DFT results

SrMgPt2Si2 in P-3m1 by r2SCAN => C11 200 GPa, C12 88.0 GPa, C13 58.4 GPa, C33 125 GPa, C44 35.5 GPa, C14 7.6 GPa
NiIr₃Ge₄ in Pm by r2SCAN => C44 79.8 GPa, C55 95.9 GPa, C66 100 GPa, C15 1.9 GPa, C25 1.3 GPa, C35 3.2 GPa
FeCoB₂ in Pmn2₁ by r2SCAN => C11 478 GPa, C12 219 GPa, C13 146 GPa, C22 360 GPa, C23 178 GPa, C33 453 GPa
KHg₂ in Imma by r2SCAN => C44 7.8 GPa, C55 6.9 GPa, C66 7.3 GPa
PaNBr in R3̄m by r2SCAN+rVV10 => C11 162 GPa, C12 58.7 GPa, C13 15.0 GPa, C33 45.9 GPa, C44 10.3 GPa, C14 0.5 GPa
Rb₃Tm₂Cu₄Br₁₃ in Pn3̄ by r2SCAN+rVV10 => C11 33.5 GPa, C12 22.9 GPa, C44 12.0 GPa
Mg₅TiPd₆ in Cmmm by r2SCAN => C11 186 GPa, C12 46.6 GPa, C13 104 GPa, C22 176 GPa, C23 105 GPa, C33 121 GPa
LaMoGe₃ in P6₃/mmc by r2SCAN => C11 228 GPa, C12 74.3 GPa, C13 61.8 GPa, C33 203 GPa, C44 74.1 GPa
ZrTiNb₄ in P2/m by r2SCAN => C44 22.6 GPa, C55 35.4 GPa, C66 51.2 GPa, C15 4.9 GPa, C25 -14.7 GPa, C35 0.1 GPa
baddeleyite-type hafnium oxide by r2SCAN => C46 -10.8 GPa
HfMnAl₂ in Cmcm by r2SCAN => C44 78.1 GPa, C55 123 GPa, C66 68.0 GPa
Y₆BiP₄ in Cmcm by r2SCAN+rVV10 => C11 152 GPa, C12 55.7 GPa, C13 41.5 GPa, C22 123 GPa, C23 53.8 GPa, C33 134 GPa
MnU2N3 in Immm by r2SCAN => C44 78.1 GPa, C55 86.4 GPa, C66 81.9 GPa
Ca₈Pd₂Zn in Cm by r2SCAN (remark: elastically unstable) => C44 8.0 GPa, C55 12.3 GPa, C66 -0.5 GPa, C15 -3.0 GPa, C25 0.7 GPa, C35 4.9 GPa
C₂₄H₃₆F₃NO₂ in P1 by r2SCAN+rVV10 => C45 1.5 GPa, C46 -0.9 GPa, C56 -1.6 GPa
Co₅Al₄Si in P4/mmm by r2SCAN => C11 314 GPa, C12 135 GPa, C13 152 GPa, C33 298 GPa, C44 154 GPa, C66 154 GPa
Ba₃InSb₂O₉ in P3̄m1 by r2SCAN => C11 257 GPa, C12 88.0 GPa, C13 88.0 GPa, C33 255 GPa, C44 85.6 GPa, C14 -0.9 GPa
Ti₃CuGa₂ in Cmmm by r2SCAN => C11 179 GPa, C12 88.0 GPa, C13 109 GPa, C22 179 GPa, C23 106 GPa, C33 169 GPa
CoAs₂Te₂O₁₀ in P1̄ by r2SCAN+U => C44 71.0 GPa, C55 69.4 GPa, C66 54.5 GPa, C14 17.5 GPa, C15 0.8 GPa, C16 6.5 GPa
K₂CuTaS₄ in Fddd by r2SCAN+rVV10 => C44 6.3 GPa, C55 7.5 GPa, C66 12.6 GPa
C10H5IO3 in P-1 by r2SCAN+rVV10 => C11 25.7 GPa, C12 8.4 GPa, C13 12.1 GPa, C22 19.4 GPa, C23 8.4 GPa, C33 46.4 GPa
sulvanite-type copper vanadium selenide by r2SCAN => C11 79.2 GPa, C12 19.7 GPa, C44 20.1 GPa
KCu₂VS₄ in Ama2 by r2SCAN => C11 42.1 GPa, C12 15.0 GPa, C13 11.1 GPa, C22 35.9 GPa, C23 14.4 GPa, C33 91.4 GPa
Sc₇SiS₅ in Cmcm by r2SCAN => C11 168 GPa, C12 76.1 GPa, C13 56.9 GPa, C22 152 GPa, C23 69.3 GPa, C33 179 GPa